Computed values

crystal; symmetry; theory; result
Ca2BrClF2; P4mm; r2SCAN+rVV10; "valence-band hole effective mass within the ab plane 5.1 m0; m_h* (∥ c) 15 m0"
LiCuPaS3; P21/m; DFT (r2SCAN); "effective electron mass in the b direction 8.7 m0; electron effective mass m_e* at 3° to [101] 12 m0"
FrCm(SeO4)2; P-3; DFT (r2SCAN); abs(m_s) on Cm (SOC) 6.23 Bohr magnetons
Y2PdPt2; P4/mbm; DFT (r2SCAN); calculated electronic band gap E_g with SOC included 0.00 eV